First-principles data

Within r²SCAN, a neutral Al vacancy (site 3 of 3) in Al3Ta3N8 [Pm] (42-atom cell) is found to have a net spin moment of the cell of 3 μB and a largest spin moment on one atom of 0.575 μB.

Within vdW-DF-cx, N substituting for O (site 1 of 3) in B-Ta2O5 [C2/c] (5% N) is found to have a net spin moment of the cell of 1 μB and a largest spin moment on one atom of 0.629 μB.

Within PW91, N substituting for O (next to 3 Ga) in AlGaZnO4 [R3m] (25% N) is found to have a net spin moment of the cell of 1 μB and a largest spin moment on one atom of 0.465 μB.

Within HSEsol, a neutral native Ga interstitial (Ga_i) in Ga2Al3AsSb4 [Cm, #8] (30-atom supercell) (remark: doubtful) is found to have a net spin moment of the cell of 0.499 μB and a largest spin moment on one atom of 0.026 μB.

Within PBE0, a neutral interstitial Cu atom (Cu_i) in barium thorium bromide BaThBr6 [Pmma, #51] (32-atom supercell) is found to have a net spin moment of the cell of 1 μB and a largest spin moment on one atom of 0.133 μB.

A Ga atom occupying a Si lattice site (Ga_Si) in LuScSi2O7 [C2, #5] (1/8 substitution) was studied in GGA-PBE, where its net spin moment of the cell equals 0.994 μB and its largest spin moment on one atom equals 0.268 μB.

A neutral Rb vacancy (V_Rb) in Rb3As5O9 [P31m, #157] (34-atom supercell) was studied in GGA-PBE, where its net spin moment of the cell equals 1.001 μB and its largest spin moment on one atom equals 0.089 μB.

A neutral native Mo interstitial (Mo_i) in ordered W0.25Mo0.75S2 [Pmm2, #25] (24-atom supercell) was studied in optB88-vdW, where its net spin moment of the cell equals 0.007 μB and its largest spin moment on one atom equals 0.003 μB.

Within LAK, a Sn atom occupying a Nb lattice site (Sn_Nb) in scheelite LaNbO4 (1/4 substitution) is found to have a net spin moment of the cell of 1 μB and a largest spin moment on one atom of 0.119 μB.

A Co atom occupying a Cu lattice site (Co_Cu) in cuprite Cu2O (1/16 substitution) was studied in GGA-PBEsol, where its net spin moment of the cell equals 2 μB and its largest spin moment on one atom equals 1.676 μB.

A Pb atom occupying a Li lattice site (Pb_Li) (site 2 of 2) in monoclinic Li2ZrO3 (1/12 substitution) was studied in SCAN, where its net spin moment of the cell equals 1 μB and its largest spin moment on one atom equals 0.327 μB.

Within GGA-PBE, Ga6Al12P3Si2As13 [P31m, #157] (middle dopant–dopant configuration) (remark: doubtful: the moment doesn't fit the electron count, so bands are partly filled on this k-mesh) is found to have a net spin moment of the cell of 0.776 μB and a largest spin moment on one atom of 0.043 μB.